Simulation summary

Crystal	System	Method	Remark	Result
loss of one H atom from adsorbed Hf(NH3)F3 to the Hf/N-terminated HfN(100) surface, leaving Hf(NH2)F3* and H*	-	optB88-vdW//rev-vdW-DF2	this method puts whole depositions too far uphill	reaction energy at infinite separation of the adsorbed species -1.62 eV
(110) surface of ZnF2	ligand transfer F* + NbCl5 → Cl* + NbFCl4, which hands Cl to a top Zn atom (originally bonded to 5 F), simulation cell with a 1.65 nm² cross-section parallel to the surface	rev-vdW-DF2//r²SCAN+rVV10	not checked against measurements; the product has a lower form	energy of the separated products relative to the separated reactants 0.00 eV; energy change on desorption of the gaseous product 1.41 eV
hydroxylated anatase TiO2(001) surface with a terminal OH density of 4.7 nm⁻²	reaction O-Ti(OiPr)3* → O-Ti(OH)(OiPr)2* + MeCH=CH2 (alkene elimination; following O-H* + Ti(OiPr)4 → O-Ti(OiPr)3* + iPrOH; the grafted Ti is bonded to one O and one OH of the surface), cell cross-section 1.28 nm² parallel to the surface	r²SCAN+rVV10	not checked against measurements	ΔE_rxn (separated products) 1.23 eV; reaction energy to separated products at the most favourable site found 0.82 eV; reaction energy to the adsorbed products, before desorption 0.65 eV; ΔE_des of the gaseous product 0.58 eV
the reaction Mo(N(CH3)2)4* → Mo(N(CH3)2)3* + N(CH3)2* on Si-terminated Mo5Si3(110)	-	optB88-vdW//rev-vdW-DF2	this method puts whole depositions too far uphill	reaction energy at infinite separation of the adsorbed species -1.40 eV
BHBr2* → BBr2* + H* on Mo(111)	-	optB88-vdW//rev-vdW-DF2	not checked against measurements	reaction energy at infinite separation of the adsorbed species 0.43 eV
otherwise clean Ge(001)-2×1 with its in-plane lattice constant strained by −1.5%	reaction SiH2Cl* → SiH2* + Cl* (decomposition of an adsorbed fragment; the group's Cl moves to a surface Ge atom that is three or more bonds from its site, and its Si atom bonds to a surface Ge atom that is two bonds from its site) at the two atoms of one dimer (Ge-SiH2Cl and Ge-Cl), cell cross-section 2.48 nm² parallel to the surface	rev-vdW-DF2//r²SCAN+rVV10	not checked against measurements; the reference surface relaxed to a lower form	ΔE_r (product at best site found) 0.11 eV
reaction HI* → H* + I* on Ru(0001) precovered with 1.3 hfac per nm²	1.59 nm² cell, hfac: hexafluoroacetylacetonate	r²SCAN+rVV10//rev-vdW-DF2	not checked against measurements	reaction energy at infinite separation of the adsorbed species -2.40 eV
a-LaAlO3	reaction Al-O + CH3OH → Al-OCH3 + H-O of one molecule with one Al-O bond, at a representative 1.75 Å Al–O bond, attacked Al coordinated by 4 O, leaving O by 2 Al and 2 La at 85°, 121° and 126° to the bond	r²SCAN+rVV10	this method missed its lab check on reaction energies; a learned potential made the glass; other bonds change too; the search is unsure in glasses with a metal; the attacked bond doesn't fully break	energy of reaction from the separated gas molecule and glass, negative when energetically favored 2.23 eV
otherwise uncovered (110) surface of InSb	reaction CH3* + H* → CH4(g) (recombinative desorption) at two top atoms that face each other across a trough (In-CH3 and Sb-H), cell cross-section 1.80 nm² parallel to the surface	HSE06-D3(BJ)//r²SCAN+rVV10	not checked against measurements	ΔE_rxn (separated products) -1.00 eV; reaction energy to the adsorbed products, before desorption -1.24 eV; ΔE_des of the gaseous product 0.24 eV
fluorinated bixbyite Y2O3(111), with 3.1 F per nm²	ligand transfer F* + Al(CH3)3 → CH3* + AlF(CH3)2, which hands CH3 to a top Y atom (originally bonded to 3 O and 3 F), 1.94 nm² cell	HSE06-D3(BJ)//r²SCAN+rVV10	not checked against measurements	energy of the separated products relative to the separated reactants 0.84 eV; energy of the adsorbed products relative to the separated reactants, before desorption -2.13 eV; energy change on desorption of the gaseous product 2.97 eV
the reaction PtHF5* → PtF5* + H* on Pt(111)	-	RPBE//rev-vdW-DF2	this method puts whole depositions too far uphill	reaction energy at infinite separation of the adsorbed species 0.12 eV
the reaction SiH3Cl* → SiH3* + Cl* on Si-terminated tetragonal MoSi2(112) precovered with 1.8 C6H6 per nm²	1.65 nm² cell	optB88-vdW//rev-vdW-DF2	not checked against measurements; an adsorbed state may be short-lived	reaction energy at infinite separation of the adsorbed species -0.82 eV
the reaction NiCl2* → NiCl* + Cl* on Ni/Si-terminated NiSi(111) precovered with 2.6 Si per nm²	1.16 nm² cell	rev-vdW-DF2	this method puts whole depositions too far uphill; it may split as it lands	reaction energy at infinite separation of the adsorbed species -0.58 eV
cyclo[C(O)CHCHCHCHCH]* → CHCHCHCHCHCO* on Rh(100)	-	rev-vdW-DF2	not checked against measurements	reaction energy at infinite separation of the adsorbed species 0.28 eV
splitting of surface-bound NiN into adsorbed nickel and nitrogen atoms on Al-terminated NiAl(100)	-	r²SCAN+rVV10//rev-vdW-DF2	this method puts whole depositions too far uphill	reaction energy at infinite separation of the adsorbed species -0.99 eV
4H-SiC(0001), with one H on each top Si atom	etch step (*C)3Si• + XeF2(g) → (*C)3SiF + XeF(g) (the dangling bond taking F from XeF2), 0.98 nm² cell	r²SCAN+rVV10	not checked against measurements; on the hexagonally stacked one of this polytype's two terraces	E_rxn (non-interacting products minus non-interacting reactants) -4.09 eV; reaction energy ΔE_r (free reactants to adsorbed products, desorption excluded) -4.23 eV; E_des of the gaseous product 0.13 eV